Within DFT (PBEsol), Zr2TiCo3Cu6 (space group Fmmm) (+0.8% biaxial strain in the (001) plane) is found to have a density of states within about 0.4 eV of the Fermi energy of 0.380 states/eV per atom, a total energy per atom referenced to zero strain of 1.234 meV per atom and an average in-plane normal stress (+ tensile, − compressive) of 1.948 GPa.

Nb$_{2}$Ni (space group Fmmm) (ordered, space group Fmmm) was studied in optPBE-vdW, where its density of states within about 0.4 eV of the Fermi energy equals 0.901 states/eV per atom.

Within SG4, Al$_{3}$Se$_{2}$S (space group C2/c) is found to have a density of states within about 0.4 eV of the Fermi energy of 0.406 states/eV per atom.

Within DFT (PBEsol), HfZrGa$_{2}$ (space group I$\bar{4}$m2) is found to have a density of states within about 0.4 eV of the Fermi energy of 0.600 states/eV per atom.

Ti$_{2}$Cr$_{6}$C$_{4}$AsP$_{3}$ (space group Cm) was studied in DFT (r2SCAN) (remark: doubtful), where its density of states within about 0.4 eV of the Fermi energy equals 0.460 states/eV per atom, its spin polarisation of the electronic states near the Fermi level equals 27.29 % and its maximum local spin moment equals 2.118 Bohr magnetons.

Hf$_{3}$ZrSb$_{2}$As$_{2}$ (space group P$\bar{3}$m1) ((10$\bar{1}$0)-plane biaxial strain: +3%) was studied in r2SCAN-L (remark: doubtful: the average over energy may be far from the value at the Fermi level itself, and can even change the other way), where its density of states within about 0.4 eV of the Fermi energy equals 0.312 states/eV per atom.

Within rev-vdW-DF2, VSn$_{2}$PtS$_{8}$ (space group P2/m) (-2.4% uniaxial strain parallel to [100]) is found to have a density of states within about 0.4 eV of the Fermi energy of 0.309 states/eV per atom, a spin polarisation of the electronic states near the Fermi level of 56.53 %, a maximum local spin moment of 1.084 Bohr magnetons, a total energy per atom referenced to zero strain of 4.186 meV per atom and a σ$_{uniaxial}$ (tensile > 0) of -2.720 GPa.

Within HISS, Y$_{3}$ScGa$_{2}$Se$_{6}$ (space group Cm) ((100)-plane biaxial strain: +1.6%) is found to have a density of states within about 0.4 eV of the Fermi energy of 0.390 states/eV per atom, a total energy per atom referenced to zero strain of 4.241 meV per atom and an average in-plane normal stress (+ tensile, − compressive) of 1.709 GPa.